Calculations on rhombohedral Ti4CrFe2Co (space group R3m) with DFT-r2SCAN yield a density of states within about 0.2 eV of the Fermi level of 0.577 states/eV per atom.

Calculations on tetragonal CoNiSi2 (space group P4mm) (using the PtNiSi2 cell parameters) with DFT (LDA) yield a density of states within about 0.2 eV of the Fermi level of 0.545 states/eV per atom and a mean Fermi velocity of 3.099 10⁵ m/s.

Calculations on β-TaRu with DFT-r2SCAN yield a density of states within about 0.2 eV of the Fermi level of 1.523 states/eV per atom and a mean Fermi velocity of 3.454 10⁵ m/s.

Calculations on tetragonal MnFeCo6 (space group P4/mmm) with DFT-PBEsol (remark: doubtful) yield a density of states within about 0.2 eV of the Fermi level of 1.244 states/eV per atom, a spin polarisation near the Fermi level of -45.45 % and a largest spin moment on one atom of 2.520 μB.

Calculations on rhombohedral Fe2Co4PbSi (space group R-3m) with DFT-PBEsol yield a density of states within about 0.2 eV of the Fermi level of 0.646 states/eV per atom, a spin polarisation near the Fermi level of -26.16 % and a largest spin moment on one atom of 2.729 μB.

With SCAN, we obtain for tetragonal ordered Nb0.5Ta0.5C (space group P4/mmm) a density of states within about 0.2 eV of the Fermi level of 0.327 states/eV per atom and a mean Fermi velocity of 8.972 10⁵ m/s.

With DFT-PBE, we obtain for monoclinic PdNi3Ge4 (space group Pm) ([001] axis strained uniaxially by -2.25%) a density of states within about 0.2 eV of the Fermi level of 0.311 states/eV per atom, an energy relative to the unstrained cell of 2.655 meV/atom and a uniaxial stress, positive in tension of -2.537 GPa.

With LAK, we obtain for WTi3Si4 (space group Pmm2) a density of states within about 0.2 eV of the Fermi level of 0.430 states/eV per atom.

With DFT-PBEsol, we obtain for simple cubic Bi a density of states within about 0.2 eV of the Fermi level of 0.562 states/eV per atom and a mean Fermi velocity of 16.54 10⁵ m/s.

Calculations on tetragonal Ba2TiRuO6 (space group P4/mmm) (-1% equibiaxial strain in (001)) with DFT (LDA) yield a density of states within about 0.2 eV of the Fermi level of 0.376 states/eV per atom.

With r²SCAN+rVV10, we obtain for trigonal Mn2SbCl (space group P3m1) (using the Mn2AsCl cell parameters) a density of states within about 0.2 eV of the Fermi level of 0.414 states/eV per atom, a mean Fermi velocity of 3.696 10⁵ m/s, a spin polarisation near the Fermi level of -35.48 % and a largest spin moment on one atom of 4.214 μB.

Calculations on tetragonal EuSrO2 (space group P4/mmm) with DFT (LDA) yield a density of states within about 0.2 eV of the Fermi level of 0.499 states/eV per atom, a mean Fermi velocity of 1.167 10⁵ m/s, a spin polarisation near the Fermi level of 81.94 % and a largest spin moment on one atom of 6.714 μB.

With DFT-PBEsol, we obtain for monoclinic CuSn2GeO4 (space group Cm) a density of states within about 0.2 eV of the Fermi level of 0.490 states/eV per atom and a largest spin moment on one atom of 0.000 μB.

Calculations on rhombohedral WMo6 (space group R-3) with revTPSS yield a density of states within about 0.2 eV of the Fermi level of 0.594 states/eV per atom.

Calculations on Ni3Ag3Sn2 (space group Amm2) with DFT-PBEsol yield a density of states within about 0.2 eV of the Fermi level of 0.562 states/eV per atom.

Calculations on ThCr2Si2-type SrPd2Sb2 (space group I4/mmm) (+1.5% biaxial strain in the (001) plane) with DFT-r2SCAN yield a density of states within about 0.2 eV of the Fermi level of 0.356 states/eV per atom.

Calculations on rhombohedral ordered Hf0.75Ti0.25N (space group R-3m) with PW91 yield a density of states within about 0.2 eV of the Fermi level of 0.327 states/eV per atom.

Calculations on trigonal Hg2H (space group P-3m1) (using the Ag2H cell parameters) with DFT-PBE yield a density of states within about 0.2 eV of the Fermi level of 0.292 states/eV per atom and a mean Fermi velocity of 11.44 10⁵ m/s.

Calculations on Cu (space group Fm-3m) with DFT-PBEsol yield a density of states within about 0.2 eV of the Fermi level of 0.297 states/eV per atom, a mean Fermi velocity of 10.96 10⁵ m/s, a shear modulus (Hill average) of 59.26 GPa, a Young's modulus (Hill average) of 159.1 GPa, an elastic constant C11 of 208.4 GPa and an elastic constant C12 of 148.2 GPa. In the lab, it shows a shear modulus of 48.3 GPa (293 K, 99.9% purity), a Young's modulus of 125 GPa (fcc), a C11 of 176.2 GPa (0 K, adiabatic) and a C12 of 124.9 GPa (0 K, adiabatic).

Calculations on α-Ta ([110] axis strained uniaxially by +0.8%) with DFT-PBE yield a density of states within about 0.2 eV of the Fermi level of 1.355 states/eV per atom, a mean Fermi velocity of 5.846 10⁵ m/s, an energy relative to the unstrained cell of 0.629 meV/atom and a uniaxial stress, positive in tension of 1.424 GPa.

With PBE+D3(BJ), we obtain for BiSbTe3 (space group Cm) (remark: doubtful) a density of states within about 0.2 eV of the Fermi level of 0.048 states/eV per atom.

Calculations on rhombohedral ScFe2BiO6 (space group R3) with LAK yield a density of states within about 0.2 eV of the Fermi level of 0.429 states/eV per atom, a spin polarisation near the Fermi level of -100 % and a largest spin moment on one atom of 4.010 μB.

Calculations on TiP-type HfP with DFT-PBE (remark: doubtful: the average over energy may be far from the value at the Fermi level itself, and can even change the other way) yield a density of states within about 0.2 eV of the Fermi level of 0.249 states/eV per atom.

Calculations on tetragonal Sr2HfNbO6 (space group I4/m) with DFT-r2SCAN yield a density of states within about 0.2 eV of the Fermi level of 0.255 states/eV per atom.

Calculations on rock-salt InN (space group Fm-3m) with DFT (LDA) (remark: doubtful) yield a density of states within about 0.2 eV of the Fermi level of 0.026 states/eV per atom.

Calculations on trigonal Hf3Se4Te2 (space group P-3m1) with LAK yield a density of states within about 0.2 eV of the Fermi level of 0.168 states/eV per atom.

With DFT-r2SCAN, we obtain for monoclinic B2NAs (space group C2/m) (ε_biax = -3% in the (001) plane, all other strains zero) a density of states within about 0.2 eV of the Fermi level of 0.105 states/eV per atom.

Calculations on orthorhombic MoAl (space group Cmmm) with rSCAN yield a density of states within about 0.2 eV of the Fermi level of 0.511 states/eV per atom and a mean Fermi velocity of 6.533 10⁵ m/s.

Calculations on SrHg2Si2 (space group Imm2) (-2.4% biaxial strain in the (001) plane) with DFT-PBEsol yield a density of states within about 0.2 eV of the Fermi level of 0.287 states/eV per atom.

With DFT-PBEsol, we obtain for rhombohedral In2PBi (space group R3m) a density of states within about 0.2 eV of the Fermi level of 0.163 states/eV per atom and a mean Fermi velocity of 3.852 10⁵ m/s.

Calculations on hexagonal CdIn2GeO6 (space group P-6m2) with DFT (LDA) yield a density of states within about 0.2 eV of the Fermi level of 0.086 states/eV per atom.

With DFT-PBEsol, we obtain for monoclinic ordered Hf0.25Ti0.75N (space group C2/m) (+4.5% equibiaxial strain in (001)) a density of states within about 0.2 eV of the Fermi level of 0.469 states/eV per atom.